Simulation summary

Formula & Method & d(C_ads–Mo_surf), shortest [Å] & Longest carbon-carbon bond length in the adsorbate [Å] & Longest C-H bond length in the adsorbate [Å] \\
\hline
adsorbed CHCHC on Mo(110) & rev-vdW-DF2 & 2.04 & 1.44 & 1.11 \\